DFT results

Calculations on S on As's site next to Si on Ga's site in CuAu-I ordered InGaAs2 (P-4m2) (an ordered alloy) with DFT-r2SCAN yield a complex binding energy (positive means attraction) for S(As)^{•} + Si(Ga)^{•} -> (S(As)-Si(Ga))^{••} of -0.51 eV.
Calculations on a substitutional Ge impurity at the B site in PdB2O4 (#122) (Wyckoff position 8d at (1.0, 0.25, 0.12)) with r²SCAN with HSE06 band edges (remark: further charges may be stable) yield a number of singly occupied orbitals in the +1 charge state of 0.00 and a number of singly occupied orbitals in the 0 charge state of 1.
With DFT-r2SCAN, we obtain for the (110) half-Heusler YPdSb surface (YPdSb-terminated, with YPdSb beneath) an isotropic surface stress f (tensile positive) of 1.1 N/m.
Calculations on the (110) surface of CaNb2O6 (Pbcn) (ending in O over O and Nb) with DFT-r2SCAN yield an O surface-atom displacement along the outward normal, referenced to the slab center of 0.08 Å.
Calculations on a substitutional vanadium impurity at the As site in CsCdAsSe3 (#14) with DD-RSH-CAM yield a (2-/-) double acceptor level above the valence band of 2.58 eV, a (2-/-) double acceptor level below the conduction band of 0.90 eV, a (3-/2-) triple acceptor level above the valence band of 2.92 eV and a (3-/2-) triple acceptor level below the conduction band of 0.56 eV.
Calculations on O on As's site in LaAs2 (Cc) (site 4a at 0.2 0.38 0.1) with DFT-HSE06 yield a (-/+) transition level above the valence band of 0.75 eV and a (-/+) transition level below the conduction band of 0.30 eV.
Calculations on the (10-1) YSc3O6 surface (#11) (ScO-terminated, with O beneath, from the bulk band edges) with DFT-r2SCAN yield an ionisation energy of 6.95 eV.
With DFT-r2SCAN, we obtain for a neutral Sn vacancy in ordered Sn0.25Ge0.75 (#115) (Sn-rich growth conditions) a formation energy of the unrelaxed defect of 3.34 eV.